Simulation summary

bcc Ta, +2.4% [111] uniaxial strain, lateral dimensions fixed by HISS+SOC → electronic density of states near the Fermi level (within about 0.2 eV) 1.053 states/eV per atom, average Fermi velocity 6.648 10⁵ m/s, energy relative to the unstrained structure 10.28 meV per atom, σ_uniaxial (tensile > 0) 7.423 GPa
Ti₂MoNi (P4/mmm, #123) by r2SCAN+SOC → electronic density of states near the Fermi level (within about 0.2 eV) 0.888 states/eV per atom, average Fermi velocity 3.108 10⁵ m/s
Pt₂AgCu₃ (P4/mmm, #123) by MACE-MPA-0 (machine-learned potential) → cell volume per atom 14.2 Å³/atom
HfIr₂B₂ (I4/mmm, #139) by r2SCAN → electronic density of states near the Fermi level (within about 0.2 eV) 0.221 states/eV per atom